Calculated properties

| compound | space group | system | functional | remark | result |
|---|---|---|---|---|---|
| ZrSi5N8 | I-4 | ε_biax = +0.75% in the (001) plane | GFN1-xTB (tight binding) | - | E(ε) − E(0) 0.852 meV per atom; average in-plane stress (σxx + σyy)/2 (tensile > 0) 1.636 GPa |
| cubic perovskite TiBaO3 | - | ε_biax = +1.6% in the (001) plane | r²SCAN | doubtful | E(ε) − E(0) 6.700 meV per atom |
| Pb4SSe2Te | R3m | +1% (0001) biaxial strain, out-of-plane dimension fixed | GFN1-xTB (tight binding) | - | E(ε) − E(0) 3.205 meV per atom; average in-plane stress (σxx + σyy)/2 (tensile > 0) 1.908 GPa |
| Fe3RuC4 | R3 | +1.12% shear, axes [11-20] and [1-100] | PET-MAD-S 1.6 (machine-learned potential) | - | E(ε) − E(0) 0.364 meV per atom; shear stress τ 1.249 GPa |
| CoIrSi2 | P21 | +2.4% [001] uniaxial strain, lateral dimensions fixed | PBEsol | - | E(ε) − E(0) 6.564 meV per atom; uniaxial stress σ (positive in tension) 7.084 GPa |
| SnCd5 | R32 | +2% (0001) biaxial strain, out-of-plane dimension fixed | PBEsol | doubtful | E(ε) − E(0) 0.737 meV per atom |
| AlGaSb2 | Pm | -1.6% [010] uniaxial strain | CHGNet 0.3.0 (machine-learned potential) | - | E(ε) − E(0) 0.547 meV per atom; uniaxial stress σ (positive in tension) -0.366 GPa |
| SnPdCuAg | Pm | ε_biax = +1.2% in the (100) plane | SevenNet-0 (machine-learned potential) | - | E(ε) − E(0) 1.348 meV per atom; average in-plane stress (σxx + σyy)/2 (tensile > 0) 1.043 GPa |
| SnSi3Ge4 | Cm | +1.6% biaxial strain in the (001) plane | PBE | - | E(ε) − E(0) 5.318 meV per atom; average in-plane stress (σxx + σyy)/2 (tensile > 0) 2.248 GPa |
| TiO2 | P3221 | +0.8% biaxial strain in the (0001) plane | PET-OMAD-S (machine-learned potential) | - | E(ε) − E(0) 0.484 meV per atom; average in-plane stress (σxx + σyy)/2 (tensile > 0) 0.503 GPa |
| Si2N2O | Cmc21 | +2.4% uniaxial strain along [010] | PET-OMat-S (machine-learned potential) | - | E(ε) − E(0) 4.872 meV per atom; uniaxial stress σ (positive in tension) 5.294 GPa |
| AlGaO3 | R32 | ε_biax = -3.6% in the (10-10) plane | PBE+SOC | - | E(ε) − E(0) 32.13 meV per atom; average in-plane stress (σxx + σyy)/2 (tensile > 0) -15.74 GPa |
| Zr6CoAl2 | P-62m | +4.5% uniaxial strain along [11-20], other dimensions held | EAM (force field) | doubtful: it relaxed to a cell whose proportions differ from the given one's by over 8% | E(ε) − E(0) 15.26 meV per atom; uniaxial stress σ (positive in tension) 4.999 GPa |
| ScAgSe2 | I41/amd | -1% [110] uniaxial strain | PBE | - | E(ε) − E(0) 0.383 meV per atom; uniaxial stress σ (positive in tension) -0.542 GPa |
| SiGe | Imm2 | ε_biax = -1.5% in the (100) plane | PBEsol | - | E(ε) − E(0) 5.817 meV per atom; average in-plane stress (σxx + σyy)/2 (tensile > 0) -2.864 GPa |
| Cu3PTe4 | I-42m | +2% biaxial strain in the (100) plane | MACE-MPA-0 (machine-learned potential) | - | E(ε) − E(0) 3.576 meV per atom; average in-plane stress (σxx + σyy)/2 (tensile > 0) 1.078 GPa |
| Ge2STe | Cm | ε_biax = -1% in the (001) plane | SevenNet-0 (machine-learned potential) | - | E(ε) − E(0) 0.442 meV per atom; average in-plane stress (σxx + σyy)/2 (tensile > 0) -0.233 GPa |
| CrTi2N3 | Immm | +1.6% (001) biaxial strain, out-of-plane dimension fixed | SevenNet-0 (machine-learned potential) | - | E(ε) − E(0) 7.895 meV per atom; average in-plane stress (σxx + σyy)/2 (tensile > 0) 8.306 GPa |
| PaOBr3 | C2/m | +2.4% shear, axes [100] and [010] | r2SCAN+D3(BJ) | - | E(ε) − E(0) 0.238 meV per atom; shear stress τ 0.107 GPa |
| SnGeO4 | Cmmm | ε_biax = -3% in the (010) plane | CHGNet 0.3.0 (machine-learned potential) | - | E(ε) − E(0) 33.50 meV per atom; average in-plane stress (σxx + σyy)/2 (tensile > 0) -17.35 GPa |
| MoSe2 | - | isolated sheet, -0.5% equibiaxial in-plane strain | GFN1-xTB (tight binding) | - | E(ε) − E(0) 0.480 meV per atom; average in-plane stress (tensile positive) -0.478 N/m |
| GeSi2N4 | Cc | -0.5% biaxial strain in the (010) plane | PBE | - | E(ε) − E(0) 0.941 meV per atom; average in-plane stress (σxx + σyy)/2 (tensile > 0) -2.403 GPa |
| GeSi5N8 | Pm | ε_biax = -1.2% in the (010) plane | PET-OMat-S+D3(BJ) (machine-learned potential) | - | E(ε) − E(0) 4.824 meV per atom; average in-plane stress (σxx + σyy)/2 (tensile > 0) -6.158 GPa |
| VHf2C3 | C2/m | -1% [010] uniaxial strain | PET-OMAD-S (machine-learned potential) | - | E(ε) − E(0) 1.483 meV per atom; uniaxial stress σ (positive in tension) -4.272 GPa |